DFT results

- CH3(ads) → CH2(ads) + H(ads) on Ru(0001) (CH3 precoverage 6.9 nm⁻²), 1.02 nm² cell: r2SCAN+rVV10//rev-vdW-DF2 (remark: the same calculation in rev-vdW-DF2 missed its lab check on clean surfaces' barriers) activation barrier relative to the adsorbed reactant 0.70 eV, reverse reaction barrier with respect to separately adsorbed products 0.58 eV, transition-state energy relative to that on the clean surface, both referenced to the gas phase 0.84 eV
- cyclo[C(CH)CCCHCH](ads) → CHC(C)CHCHC(ads) on the Si-terminated (111) surface of NiSi2: rev-vdW-DF2 (remark: this method missed its lab check; the saddle has no imaginary mode on a rigid slab) activation barrier relative to the adsorbed reactant 1.79 eV
- cyclo[CH(SiCl3)CHCHCHCH](ads) → C5H5(ads) + SiCl3(ads) over Si-terminated NbSi2 (10-12): RPBE//rev-vdW-DF2 activation barrier relative to the adsorbed reactant 1.84 eV, transition-state energy relative to the gas-phase reactant 1.81 eV
- the reaction SiBrI* → SiBr* + I* on Si-terminated TiSi(210) (axes b < c < a): r2SCAN+rVV10//rev-vdW-DF2 (remark: the same calculation in rev-vdW-DF2 missed its lab check) activation barrier relative to the adsorbed reactant 0.18 eV
- the reaction CH3CHCH2* → CH2CHCH2* + H* on Mo(110): r2SCAN+rVV10//rev-vdW-DF2 (remark: the same calculation in rev-vdW-DF2 missed its lab check) activation barrier relative to the adsorbed reactant 0.33 eV, transition-state energy relative to the gas-phase reactant -1.65 eV
- SiH2F* → SiH2* + F* on the Si-terminated TaSi2(10-12) surface: rev-vdW-DF2 (remark: this method missed its lab check; the surface itself rearranges) activation barrier relative to the adsorbed reactant 0.24 eV
- CH3NCH2CHN(CH3)CH3(ads) → CH3NCH2CHN(CH2)CH3(ads) + H(ads) on NiSi(111) with mixed Ni/Si termination: RPBE//rev-vdW-DF2 activation barrier relative to the adsorbed reactant 0.98 eV
- CH2CNCH* → CHCNCH* + H* on Ir(111): optB88-vdW//rev-vdW-DF2 (remark: the same calculation in rev-vdW-DF2 missed its lab check) activation barrier relative to the adsorbed reactant 0.50 eV
- SiF2(ads) → SiF(ads) + F(ads) on Si-terminated C54-phase TiSi2(111): rev-vdW-DF2 (remark: this method missed its lab check; the surface itself rearranges) activation barrier relative to the adsorbed reactant 0.88 eV, transition-state energy relative to the gas-phase reactant -0.79 eV
- reaction tmeda* → CH3N(CH3)CH2CHN(CH3)CH3* + H* on Al/Co-terminated CoAl(110), tmeda: tetramethylethylenediamine: RPBE//rev-vdW-DF2 (remark: the barrier may be too low, as DFT didn't follow the whole path; the reactant is unbound in this method, so this means little) activation barrier relative to the adsorbed reactant 0.73 eV
- scission of surface-bound Al(CH3)I2 into surface-bound AlI2 and CH3 on the Al/Sc termination of Al3Sc(111): rev-vdW-DF2 (remark: this method missed its lab check) activation barrier relative to the adsorbed reactant 0.99 eV, transition-state energy relative to the gas-phase reactant -1.23 eV
- CH2C(C)O* → CHC(C)O* + H* on Rh(211): optB88-vdW//rev-vdW-DF2 (remark: the same calculation in rev-vdW-DF2 missed its lab check) activation barrier relative to the adsorbed reactant 0.81 eV